{"formula": "bare (0001) face of ruthenium", "case": "tetrakis(tert-butoxo)hafnium adsorbed on a full inhibitor layer of pyridine (bound by pyridine → pyridine*; 2.5 per nm²), less one molecule per cell,, A = 1.57 nm² per cell", "xc": "transition-state theory on rev-vdW-DF2//r²SCAN+rVV10", "remark": "not checked against measurements; with estimated vibrations", "log10[k_des,mol (s⁻¹)] at 150 °C": 12.4}